| compound | case | functional | remark | molecular adsorption energy, E(surface + molecule) − E(surface) − E(molecule) [eV] |
|---|---|---|---|---|
| amorphous SiO2 with 4.1 OH per nm² | ZrCl4 adsorbed on a full inhibitor layer of (dimethylamino)trimethylsilane (bound by SiMe3(NMe2) + H* → SiC3H9* + C2H7N; 2.8 per nm²), 1.45 nm² cell | ωB97M-V//r2SCAN+rVV10 | not checked against measurements; one patch of a glass that a learned potential made; the slab has a lower form | -0.65 |